DFT results

Within r2SCAN, ordered Ta<sub>0.25</sub>Nb<sub>0.75</sub>N (C2/m) is found to have a ΔE<sub>f</sub> of -1.15 eV per atom.
Ge3Si (P-6m2) (-1.5% uniaxial strain along [0001]) was studied in PBEsol (remark: without LO-TO splitting), where its top zone-centre optical mode equals 403 cm-1.
Within PBEsol, LiAgTa<sub>2</sub>O<sub>6</sub> (R3) (ε<sub>biax</sub> = -0.5% in the (0001) plane) is found to have a mean atomic volume of 11.4 Å3/atom.
Within r²SCAN+rVV10, HfGeTi<sub>2</sub>O<sub>8</sub> (Pmm2) (ε<sub>biax</sub> = -3% in the (001) plane) is found to have a cell length a of 3.003 Å, a unit-cell parameter b of 3.572 Å, a ρ of 6.056 g/cm^3, an average nearest-neighbor distance of 1.862 Å, a minimum first-shell distance around Ti of 1.810 Å and a d<sub>max</sub> from Ti to its first coordination shell of 1.917 Å.